r2SCAN+rVV10 gives InSbSe₃ (Cmc2₁) a hydrogenic acceptor level depth EA − EV of 25.8 meV, an aB* of a hydrogen-like acceptor of 11.8 Å, a hydrogenic donor binding energy of 21.5 meV, a hydrogenic donor radius of 14.0 Å and a static dielectric constant for point-charge screening of 24.2.
r2SCAN+rVV10 predicts that ZnTbCsSe₃ (Cmcm) has a hydrogenic acceptor level depth EA − EV of 175.3 meV, an aB* of a hydrogen-like acceptor of 4.2 Å and a static dielectric constant for point-charge screening of 10.3.